First-principles data

Formula  Space group  Case  Functional  Remark  Result
amorphous InGaZnO4 with 6.9 OH per nm²  -  surface O atom (bonded to Ga and In, and to Sn of the adsorbate; 0.4 Å below the adsorbate-free surface's top heavy atom) beside the adsorbed product of the step O-Sn(iPr)(NMe2)2* + H2O → O-Sn(iPr)(NMe2)(OH)* + HNMe2 (earlier: Sn(iPr)(NMe2)3 binds at O-H and loses NMe2 as HNMe2), coverage 0.86 per nm²  r2SCAN+rVV10  one small patch, and a learned potential made the glass; the surface is metastable, as it has a lower form; the product may have lower forms  oxygen–gallium bond length 1.94 Å; oxygen–indium bond length 2.06 Å; distance from surface O to the bonded Sn atom of the adsorbate 2.09 Å
decomposition of *Al(C₂H₅)Cl to *AlCl and *C₂H₅ over NiAl(100)  -  -  non-spin-polarized r2SCAN+rVV10//rev-vdW-DF2 in VASP  the same calculation in rev-vdW-DF2 missed its lab check; these minima needn't be the lowest  ΔE‡_fwd relative to the local minimum adjoining the TS on the reactant side 0.206 eV; reverse barrier height measured from the first local minimum past the saddle point 0.919 eV
single-silanol-terminated (101) surface of α-cristobalite SiO₂ with a hydroxyl density of 4.9 nm⁻²  -  etch step (*O)3Si(CH3) + Cl(g) → (*O)3Si(CH2•) + HCl(g) (Cl• taking H), 1.63 nm² cell  RPBE//r2SCAN+rVV10  not checked against measurements; the product is barely a minimum; without the halogen atom's spin-orbit coupling  adsorbed product complex energy with respect to the isolated reactants -0.07 eV
a-Ga-Zn-O (cation ratio Ga:Zn = 5:1)  -  O atom (neighbours Ga at 1.87 Å (which has 4 O), Ga at 1.92 Å (4 O), Ga at 1.92 Å (4 O); 2.08 Å from the defect) at an O vacancy (charge +2; the missing O was bonded to 4 Ga; nearest metals Ga at 2.0 Å, Ga at 2.1 Å, Ga at 2.3 Å, Ga at 2.4 Å and Ga at 3.6 Å)  LAK with a full core hole on r2SCAN geometries  such values missed their lab check; a learned potential made the glass  O K-edge XAS onset shift vs. the same atom in the defect-free structure 0.23 eV; centre-of-gravity shift of the O K-edge absorption spectrum with respect to the same atom in the defect-free cell -0.49 eV
free-standing (112) slab of tetragonal (P42/nmc) Hf₀.₅Zr₀.₅O₂ with 8 cation layers  -  indexed on a 3.6 × 3.6 × 5.2 Å cell, Hf and Zr in alternate planes, with 1 × (O replaced by NH) on each face per 37 Å² cell  r2SCAN+rVV10  not checked against measurements; it may have no barrier to the lower form; only metastable  average bond length of 3-fold coordinated surface O 2.15 Å; avg. Bader charge of surface O (CN = 3) -1.33 e; mean OH–cation bond distance for surface OH with 1 cation neighbour 2.15 Å; average net charge from Bader analysis of surface OH coordinated to 1 metal center -0.73 e
fluorinated monoclinic HfO2(001), with 7.6 bridging F per nm²  -  Si atom (in H6NSi2; bonded to 3 H and N; one of 2 alike) of reacted trisilylamine (split into H6NSi2 (on Hf) and SiH3 (on O)), coverage 0.95 per nm²  PBEsol ΔSCF on r2SCAN+rVV10 geometries  its lab check passed, but had no case like this; one of several forms of this termination; the surface is metastable, as it has a lower form; other products may be lower  Si 2p3/2 BE (vs. E_vac of the adsorbate-free surface, one-point calibration to experiment) 106.15 eV
tetragonal HfSiO₄  I4₁/amd  Ti(Hf) defect, charge -1, spin 1/2, about D2d symmetry, nucleus: O with 1 Si at 1.62 Å and 2 Hf at 2.12 to 2.25 Å, 4.05 Å from the atom with the most spin, mean of 8 alike  PBEsol on HSE06 geometries  the sign means little, as η is near 1  oxygen-17 quadrupole coupling constant (QCC) -2.58 MHz
4H-SiC  -  Rhᵢ defect, 4H polytype, charge +2, spin 1/2, about Cs symmetry, nucleus: Si with 4 C at 1.87 to 1.89 Å, 3.74 Å from the atom with the most spin  r2SCAN on HSE06 geometries  -  net spin within the atom's Voronoi cell 0.017 electrons
reaction SiH3N(CH3)2* → N(CH3)2* + SiH3* on Si-terminated MnP-type RhSi(011) (axes b < a < c) precovered with 20.2 Rh per nm²  -  1.58 nm² cell  optB88-vdW//rev-vdW-DF2  the same calculation in rev-vdW-DF2 missed its lab check on clean surfaces' barriers; the path may rise further; only an estimate, as no saddle converged; a reactant or product has no intact minimum; further bonds break past the saddle  transition-state level on the energy profile, with the gas-phase reactant as zero -0.59 eV
Ge(111):F with one F per top Ge  -  etch step Br2(g) → Br (on a further Ge) + Br (on a further Ge), with the surface's Ge-Ge and Ge-Ge parted, and Ge-F formed, and Ge-F parted (the first reaction of Br2 near the Ge-Ge back bond of (*Ge)GeF3; once the site has reacted with 2 F2), 1.25 nm² cell  rev-vdW-DF2//r2SCAN+rVV10  not checked against measurements; an adsorbed atom starts beneath the surface  binding energy of the reactant on the surface before reaction (negative if bound) -0.24 eV; product energy with respect to the separated reactants -0.81 eV
a-In-Zn-O (cation ratio In:Zn = 2:1)  -  O atom (bonded to 4 In; 2.46 Å from the defect) at an O vacancy with one H 3.8 Å away (charge -1; as H on metal; the missing O was bonded to 3 In and 1 Zn; the metals nearest to the vacant site are Zn at 1.8 Å, In at 1.8 Å, In at 2.2 Å, Zn at 2.9 Å and In at 3.2 Å)  r2SCAN  not checked against measurements; a learned potential made the glass; it may ionize in a larger cell; metals trap two of the electrons, and in HSE06 such forms are almost never as stable as charge +1; without the cell's charged background, about 0.2 eV higher per unit of positive charge; with the core hole its sign may differ  initial-state O 1s binding energy relative to the average for oxygen in the defect-free film 0.04 eV; change in the atom's initial-state O 1s binding energy on introducing the defect -0.11 eV
gaseous GeH2Me2  -  name: dimethylgermane  binary-encounter-Bethe (BEB) theory on G0W0 levels//ωB97X-D3(BJ)  not checked against measurements  electron energy at which the ionization cross section peaks 66 eV